M11 gives scandium gallium nitride (Sc2GaN3) [I4/mmm, No. 139] (under an applied pressure of 3 GPa) a theoretical minimum direct energy gap of 6.992 eV.